Calculated properties

Ru(0001) (clean surface), reaction Ru(EtCp)(dmpd) → C14H19Ru* + H* (by C-H scission; Ru(EtCp)(dmpd) = (2,4-dimethylpentadienyl)(ethylcyclopentadienyl)ruthenium) at a full inhibitor layer of bis(dimethylamino)dimethylsilane (bound by SiMe2(NMe2)2 → SiC6H17N2* + ½ H2; 1.9 per nm²), less one molecule per cell,, 1.57 nm² of surface per supercell by r2SCAN+rVV10 (remark: an unconfirmed saddle) → partial charge of the reacting Ru atom at the transition state from Bader analysis 0.05 e, partial charge of the reacting C atom at the transition state from Bader analysis -0.12 e, partial charge of the reacting H atom at the transition state from Bader analysis -0.02 e